{"compound": "RbCoF3", "space_group": "Pm-3m", "method": "r²SCAN+U", "Rb 4p PDOS per atom integrated over occupied states": 6.0, "barycentre of the filled part of the Rb 4p band referenced to the valence band edge E_v [eV]": -8.54, "Co 3d PDOS per atom integrated over occupied states": 7.1, "barycentre of the filled part of the Co 3d band referenced to the valence band edge E_v [eV]": -2.16, "F 2p PDOS per atom integrated over occupied states": 5.8, "barycentre of the filled part of the F 2p band referenced to the valence band edge E_v [eV]": -3.43}
{"compound": "MgNiO3", "space_group": "Pnma", "method": "r²SCAN+U", "Ni 3d PDOS per atom integrated over occupied states": 8.0, "barycentre of the filled part of the Ni 3d band referenced to the valence band edge E_v [eV]": -3.81, "O 2p PDOS per atom integrated over occupied states": 5.1, "barycentre of the filled part of the O 2p band referenced to the valence band edge E_v [eV]": -2.70}
{"compound": "ZnMn₂(PO₄)₂·H₂O", "space_group": "P2₁/c, #14", "method": "r²SCAN+U", "P 3p PDOS per atom integrated over occupied states": 1.0, "barycentre of the filled part of the P 3p band referenced to the valence band edge E_v [eV]": -6.09, "O 2p PDOS per atom integrated over occupied states": 5.1, "barycentre of the filled part of the O 2p band referenced to the valence band edge E_v [eV]": -4.09}
{"compound": "Rb₂NpSi₃O₉", "space_group": "P6₃/m, #176", "method": "r²SCAN+U", "Si 3p PDOS per atom integrated over occupied states": 0.9, "barycentre of the filled part of the Si 3p band referenced to the valence band edge E_v [eV]": -5.32, "O 2p PDOS per atom integrated over occupied states": 5.1, "barycentre of the filled part of the O 2p band referenced to the valence band edge E_v [eV]": -3.52}
{"compound": "ZrFe3", "space_group": "P63/mmc", "method": "r2SCAN", "Zr 4d PDOS per atom integrated over occupied states": 3.1, "zirconium 4d band centre (filled states only, Fermi level at zero) [eV]": -2.29, "Fe 3d PDOS per atom integrated over occupied states": 6.8, "iron 3d band centre (filled states only, Fermi level at zero) [eV]": -2.46}
{"compound": "Ba2Mg6Ga3", "space_group": "P-62m", "method": "r2SCAN", "Ba 5p PDOS per atom integrated over occupied states": 6.0, "barium 5p band centre (filled states only, Fermi level at zero) [eV]": -13.61, "Ga 4s PDOS per atom integrated over occupied states": 1.7, "gallium 4s band centre (filled states only, Fermi level at zero) [eV]": -5.81, "Ga 4p PDOS per atom integrated over occupied states": 3.5, "gallium 4p band centre (filled states only, Fermi level at zero) [eV]": -1.31}
{"compound": "Mg₂In", "space_group": "P1̄, #2", "method": "r2SCAN", "In 5s PDOS per atom integrated over occupied states": 1.6, "indium 5s band centre (filled states only, Fermi level at zero) [eV]": -5.54, "In 5p PDOS per atom integrated over occupied states": 3.2, "indium 5p band centre (filled states only, Fermi level at zero) [eV]": -2.74}
{"compound": "Pd₃AuSn₆", "space_group": "R3̄m, #166", "method": "r2SCAN", "Sn 5p PDOS per atom integrated over occupied states": 2.5, "tin 5p band centre (filled states only, Fermi level at zero) [eV]": -3.48}
{"compound": "GdGa₆", "space_group": "P4/nbm, #125", "method": "r2SCAN", "Ga 4p PDOS per atom integrated over occupied states": 2.0, "gallium 4p band centre (filled states only, Fermi level at zero) [eV]": -3.85}
{"compound": "Tl2MgNp3O12", "space_group": "P-1", "method": "r²SCAN+U", "Tl 6s PDOS per atom integrated over occupied states": 1.9, "barycentre of the filled part of the Tl 6s band referenced to the valence band edge E_v [eV]": -3.24, "Tl 6p PDOS per atom integrated over occupied states": 0.4, "barycentre of the filled part of the Tl 6p band referenced to the valence band edge E_v [eV]": -2.75, "Np 6d PDOS per atom integrated over occupied states": 1.7, "barycentre of the filled part of the Np 6d band referenced to the valence band edge E_v [eV]": -3.67}
{"compound": "BaAgF₆", "space_group": "P1̄, #2", "method": "r2SCAN", "Ag 4d PDOS per atom integrated over occupied states": 8.6, "barycentre of the filled part of the Ag 4d band referenced to the valence band edge E_v [eV]": -4.84, "Ba 5p PDOS per atom integrated over occupied states": 6.0, "barycentre of the filled part of the Ba 5p band referenced to the valence band edge E_v [eV]": -9.31, "F 2p PDOS per atom integrated over occupied states": 5.6, "barycentre of the filled part of the F 2p band referenced to the valence band edge E_v [eV]": -2.42}
{"compound": "Sr₃CaI₂Br₆", "space_group": "C2/m, #12", "method": "r²SCAN+rVV10", "I 5p PDOS per atom integrated over occupied states": 5.7, "barycentre of the filled part of the I 5p band referenced to the valence band edge E_v [eV]": -0.75, "Br 4p PDOS per atom integrated over occupied states": 5.8, "barycentre of the filled part of the Br 4p band referenced to the valence band edge E_v [eV]": -1.43}
{"compound": "RbAs₄O₆I", "space_group": "P6/mmm, #191", "method": "r²SCAN+rVV10", "O 2p PDOS per atom integrated over occupied states": 4.8, "barycentre of the filled part of the O 2p band referenced to the valence band edge E_v [eV]": -4.29, "I 5p PDOS per atom integrated over occupied states": 5.5, "barycentre of the filled part of the I 5p band referenced to the valence band edge E_v [eV]": -1.46}
{"compound": "C₈H₅Br₂NO₄", "space_group": "P2₁/c, #14", "method": "r²SCAN+rVV10", "N 2p PDOS per atom integrated over occupied states": 1.9, "barycentre of the filled part of the N 2p band referenced to the valence band edge E_v [eV]": -7.93, "Br 4p PDOS per atom integrated over occupied states": 5.0, "barycentre of the filled part of the Br 4p band referenced to the valence band edge E_v [eV]": -2.09}
{"compound": "AlAsO₃", "space_group": "R3̄, #148", "method": "r²SCAN+rVV10", "Al 3p PDOS per atom integrated over occupied states": 0.7, "barycentre of the filled part of the Al 3p band referenced to the valence band edge E_v [eV]": -4.79, "As 4s PDOS per atom integrated over occupied states": 1.4, "barycentre of the filled part of the As 4s band referenced to the valence band edge E_v [eV]": -7.38, "As 4p PDOS per atom integrated over occupied states": 1.7, "barycentre of the filled part of the As 4p band referenced to the valence band edge E_v [eV]": -4.06}
{"compound": "Ga₂NpF₆", "space_group": "P3̄m1, #164", "method": "r²SCAN+rVV10", "Np 5f PDOS per atom integrated over occupied states": 3.7, "barycentre of the filled part of the Np 5f band referenced to the valence band edge E_v [eV]": -1.66, "F 2p PDOS per atom integrated over occupied states": 5.4, "barycentre of the filled part of the F 2p band referenced to the valence band edge E_v [eV]": -5.46}
{"compound": "Cs2CdSnF6", "space_group": "P4/mmm", "method": "r2SCAN", "Sn 5p PDOS per atom integrated over occupied states": 0.8, "barycentre of the filled part of the Sn 5p band referenced to the valence band edge E_v [eV]": -6.39, "F 2p PDOS per atom integrated over occupied states": 5.7, "barycentre of the filled part of the F 2p band referenced to the valence band edge E_v [eV]": -5.22}
{"compound": "Ta3Mo2B6", "space_group": "Cmmm", "method": "r2SCAN", "Ta 5d PDOS per atom integrated over occupied states": 3.9, "tantalum 5d band centre (filled states only, Fermi level at zero) [eV]": -4.18, "Mo 4d PDOS per atom integrated over occupied states": 5.2, "molybdenum 4d band centre (filled states only, Fermi level at zero) [eV]": -3.71, "B 2p PDOS per atom integrated over occupied states": 2.5, "boron 2p band centre (filled states only, Fermi level at zero) [eV]": -5.71}
{"compound": "AuSnSbTe₃", "space_group": "P2₁/m, #11", "method": "r²SCAN+rVV10", "Au 5d PDOS per atom integrated over occupied states": 9.7, "barycentre of the filled part of the Au 5d band referenced to the valence band edge E_v [eV]": -4.49, "Sn 5s PDOS per atom integrated over occupied states": 1.9, "barycentre of the filled part of the Sn 5s band referenced to the valence band edge E_v [eV]": -6.37, "Sn 5p PDOS per atom integrated over occupied states": 2.0, "Sb 5s PDOS per atom integrated over occupied states": 1.9}
{"compound": "Sr2Ag4In3", "space_group": "Cmce", "method": "r2SCAN", "Ag 4d PDOS per atom integrated over occupied states": 9.8, "silver 4d band centre (filled states only, Fermi level at zero) [eV]": -5.08, "In 5s PDOS per atom integrated over occupied states": 1.4, "indium 5s band centre (filled states only, Fermi level at zero) [eV]": -5.53, "In 5p PDOS per atom integrated over occupied states": 2.7, "indium 5p band centre (filled states only, Fermi level at zero) [eV]": -2.33}
{"compound": "PrFeGe₃", "space_group": "I4mm, #107", "method": "r2SCAN", "Ge 4p PDOS per atom integrated over occupied states": 2.7, "germanium 4p band centre (filled states only, Fermi level at zero) [eV]": -3.22}
{"compound": "Ba3Ca", "space_group": "Immm", "method": "r2SCAN", "Ba 5p PDOS per atom integrated over occupied states": 6.0, "barium 5p band centre (filled states only, Fermi level at zero) [eV]": -14.61}
{"compound": "La₁₂Cu₅In", "space_group": "Immm, #71", "method": "r2SCAN", "La 5d PDOS per atom integrated over occupied states": 2.3, "lanthanum 5d band centre (filled states only, Fermi level at zero) [eV]": -1.28, "La 4f PDOS per atom integrated over occupied states": 0.1, "lanthanum 4f band centre (filled states only, Fermi level at zero) [eV]": -1.10, "Cu 3d PDOS per atom integrated over occupied states": 9.6, "copper 3d band centre (filled states only, Fermi level at zero) [eV]": -3.33}
{"compound": "La₂RhPt₆B", "space_group": "R3̄m, #166", "method": "r2SCAN", "La 5d PDOS per atom integrated over occupied states": 2.0, "lanthanum 5d band centre (filled states only, Fermi level at zero) [eV]": -3.05, "La 4f PDOS per atom integrated over occupied states": 0.2, "lanthanum 4f band centre (filled states only, Fermi level at zero) [eV]": -2.33, "Rh 4d PDOS per atom integrated over occupied states": 8.3, "rhodium 4d band centre (filled states only, Fermi level at zero) [eV]": -2.14}